Calculated properties

r2SCAN+U+V (U and V by linear response) gives AgMn2AlTe4 (C2) (element: Mn) a r2SCAN+U+V band gap of 1.50 eV.